DFT results

Q: What does WC give for Sn2PbTe3 in No. 164?
A: The calculated smallest direct gap is 0.205 eV.

Q: What does DFT-PBEsol give for Li2CN2 in No. 139 (biaxially strained by -0.5% in the (001) plane)?
A: The lowest optical phonon at the zone centre (negative if imaginary) is 287.9 cm⁻¹, the mean electronic relative permittivity is 2.768, the long-wavelength refractive index (mean over directions) is 1.664 and the birefringence (extraordinary less ordinary index) is 0.455.

Q: What does HSE03 give for CoZrLiSi in No. 215?
A: The calculated band gap is 0.0 eV.

Task: estimate the PET-OMat-S+D3(BJ) (machine-learned potential) result for RuO4 in C2/c (+1% biaxial strain in the (001) plane).
Answer: energy relative to the unstrained cell 0.320 meV/atom and mean in-plane stress, positive in tension 0.306 GPa

Q: What does DFT (r2SCAN) give for Y6As5S in No. 12?
A: The lattice constant a is 7.076 Å, the lattice constant b is 12.26 Å, the lattice constant c is 7.077 Å, the density is 5.395 g/cm³, the mean distance to the nearest neighbour is 2.885 Å and the β of the conventional cell is 109.5 °.

Task: estimate the rev-vdW-DF2 result for Ge3PO4F3 in No. 146.
Answer: volume 16 Å³/atom

Task: estimate the DFT (r2SCAN) result for Ga4AlP2As3 in Imm2.
Answer: hole mass (harmonic mean over directions) 0.211 m_e, shear modulus (Hill average) 50.33 GPa, Young's modulus (Hill average) 124.6 GPa, Poisson's ratio (Hill average) 0.238 and Vickers hardness (empirical estimate) 7.600 GPa

Task: estimate the MS1 result for Sc2MgO4 in No. 64.
Answer: volume 12 Å³/atom

Q: What does hybrid DFT (HSE06) give for Nb9AsO25 in P4/n (-3% uniaxial strain along [110])?
A: The volume is 13 Å³/atom.

Q: What does DFT-PBEsol give for Sn2InAu9 in No. 187 (biaxially strained by -1.5% in the (0001) plane) (remark: doubtful)?
A: The energy relative to the unstrained cell is 0.071 meV/atom.

Task: estimate the hybrid DFT (HSE06) result for NiF3 in No. 148.
Answer: largest spin moment on one atom 1.532 μB

Task: estimate the DFT-PBEsol result for Cd3S2Te in Immm.
Answer: bulk modulus 71 GPa

Task: estimate the DFT (r2SCAN) result for MgScPt4Ga2 in Amm2.
Answer: volume 16 Å³/atom

Task: estimate the DFT-PBEsol result for A15 Mo3Ge in No. 223.
Answer: volume 15 Å³/atom

Task: estimate the DFT-PBEsol result for AlZr3Te in No. 63.
Answer: density of states within about 0.2 eV of the Fermi level 0.742 states/eV per atom, shear modulus (Hill average) 31.68 GPa, Young's modulus (Hill average) 84.59 GPa, Poisson's ratio (Hill average) 0.335, longitudinal speed of sound in a polycrystal 4.594 km/s and transverse speed of sound in a polycrystal 2.288 km/s

Task: estimate the DFT-PBEsol result for GeSb4Se7 in No. 164 (remark: doubtful: it includes the strain energy of another functional's geometry).
Answer: formation energy -0.3 eV/atom

Task: estimate the DFT (LDA) result for Ir2CoMoTa2Si3 in No. 38.
Answer: density of states within about 0.2 eV of the Fermi level 0.824 states/eV per atom

Task: estimate the DFT-PBEsol result for BaCF in No. 12 (strained +1.5% in shear between [100] and [010]) (remark: doubtful).
Answer: electron effective mass 0.90 m_e

Task: estimate the DFT-PBEsol result for Nb3WCo2Ge3 in Amm2.
Answer: density of states within about 0.2 eV of the Fermi level 0.759 states/eV per atom, spin polarisation near the Fermi level 4.51 % and largest spin moment on one atom 0.140 μB

Q: What does hybrid DFT (HSE06) give for Ba2WTiO6 in Fm-3m?
A: The bulk modulus is 188 GPa.

Task: estimate the DFT (r2SCAN) result for BiPb2LaO6 in No. 148.
Answer: electron effective mass 0.58 m_e

Task: estimate the PET-OMat-S (machine-learned potential) result for Mn2PbCl6 in No. 162.
Answer: bulk modulus 34 GPa

As measured, BaSi2 (Pnma) has a band gap of 1.3 eV.
Q: What does B1WC give for orthorhombic BaSi2?
A: The calculated band gap is 1.5 eV.

Task: estimate the MACE-MPA-0 (machine-learned potential) result for GdNiAl4Ge2 in R-3m.
Answer: lowest optical phonon at the zone centre (negative if imaginary) 73.46 cm⁻¹